{"compound": "Nb2MoRu", "space_group": "P4/mmm", "system": "neutral V_Nb center, 32-atom cell, from the pure elements", "method": "SOGGA", "remark": "doubtful: it includes the strain energy of another functional's geometry", "E_f [eV]": 4.22}
{"compound": "ZrTiPd14", "space_group": "P4/mmm", "system": "neutral Ti-on-Pd antisite (site 3 of 5), 32-atom cell, from the pure elements", "method": "MACE-MPA-0 (machine-learned potential)", "E_f [eV]": -2.20}
{"compound": "potassium magnesium chloride (KMgCl3)", "space_group": "P4/mbm", "system": "neutral V_Cl center (2-fold site), 40-atom cell, from the pure elements", "method": "PBEsol", "E_f [eV]": 4.41}
{"compound": "GaAl2N2As", "space_group": "P1", "system": "neutral As vacancy (site 1 of 2), 24-atom cell, from the pure elements", "method": "SCAN", "remark": "doubtful: it includes the strain energy of another functional's geometry", "E_f [eV]": 1.49}
{"compound": "La2Ir4Sn3Ge", "space_group": "P-4m2", "system": "neutral Ir_i center, 30-atom cell, from the pure elements", "method": "r²SCAN+SOC", "remark": "doubtful: it includes the strain energy of another functional's geometry", "E_f [eV]": 1.21}
{"compound": "Sc2NiAl8", "space_group": "P4/mmm", "system": "neutral Ni_i center, 44-atom cell, from the pure elements", "method": "LDA", "remark": "doubtful: it includes the strain energy of another functional's geometry", "E_f [eV]": -0.54}
{"compound": "Mn4CuAl5", "space_group": "P4/mmm", "system": "neutral Al_Mn center (site 2 of 2), 40-atom cell, from the pure elements", "method": "N12", "remark": "doubtful: it includes the strain energy of another functional's geometry", "E_f [eV]": 0.29}
{"compound": "copper diphosphide (CuP2)", "space_group": "P2_1/c", "system": "neutral P_i center, 24-atom cell, Cu-rich", "method": "PBEsol", "E_f [eV]": 2.87}
{"compound": "Be17Zr2", "space_group": "R-3m", "system": "neutral V_Be center (12-fold site), 38-atom cell, Be-rich", "method": "HSE06", "remark": "doubtful: it includes the strain energy of another functional's geometry", "E_f [eV]": 2.14}
{"compound": "Cs2SnSb2", "space_group": "C2/c", "system": "neutral V_Sn center, 30-atom cell, from the pure elements", "method": "r²SCAN+D3(BJ)", "remark": "doubtful: it includes the strain energy of another functional's geometry", "E_f [eV]": 2.45}
{"compound": "Al3P2Sb", "space_group": "Imm2", "system": "neutral V_P center, 54-atom cell, from the pure elements", "method": "PET-OMat-S (machine-learned potential)", "E_f [eV]": 3.85}
{"compound": "Ag2GaSnSe4", "space_group": "I-4", "system": "neutral Ga_Sn center, 40-atom cell, from the pure elements", "method": "PBEsol", "E_f [eV]": -0.96}